Calculated properties

Within r2SCAN+rVV10, Tl₃AsO₄ [P3̄] is found to have a ΔE_f of -1.20 eV atom⁻¹.

Within r2SCAN+rVV10, SnCl₃F [C222₁] is found to have a ΔE_f of -1.56 eV atom⁻¹.

Within r2SCAN+rVV10, Cs₂KSbS₄ [I4̄2m] is found to have a ΔE_f of -1.08 eV atom⁻¹.

Within DFT (r2SCAN), ZrTaN₂ [P6₃/mmc] is found to have a ΔE_f of -1.51 eV atom⁻¹.